Pb2CGe (P3m1)
functional: MACE-MPA-0 (machine-learned potential)
remark: without LO-TO splitting
highest optical phonon frequency at Γ: 437 1/cm

Re3Mn3In2C2 (P-4m2), -4.5% biaxial strain in the (001) plane
functional: MACE-MPA-0 (machine-learned potential)
remark: not the ground state
V/N: 12.8 A^3/atom